DFT results

Al(CH2CHCH2)(CH3)2 adsorbate on NiAl(100), Al-terminated | rev-vdW-DF2 | shortest bond from adsorbate Al to surface Al: 2.64 Å | shortest bond from adsorbate C to surface Al: 2.02 Å | longest Al-C bond length within the adsorbate: 2.29 Å | C-C bond length within the adsorbate: 1.53 Å
Al(C2H5)3 adsorbed on Al-terminated D023-ZrAl3(110) | rev-vdW-DF2 (remark: some starts fell apart, so it may be short-lived) | shortest bond from adsorbate Al to surface Al: 2.64 Å | shortest bond from adsorbate Al to surface Zr: 2.97 Å | shortest bond from adsorbate C to surface Al: 2.15 Å | longest Al-C bond length within the adsorbate: 2.37 Å | C-C bond length within the adsorbate: 1.53 Å